DFT results

* RbLaGe<sub>2</sub>O<sub>6</sub> (space group P4/mmm): DFT-PBE computed energy band gap 0.00 eV
* Ag2CuIn (space group P4/mmm): DFT-PBEsol directionally averaged resistivity–mean free path product 8.656 10⁻¹⁶ Ω m², in-plane ρ<sub>0</sub> × λ (⊥ c) 8.333 10⁻¹⁶ Ω m², ρλ along the c-axis 9.384 10⁻¹⁶ Ω m², polycrystalline Poisson's ratio ν (Hill average) 0.391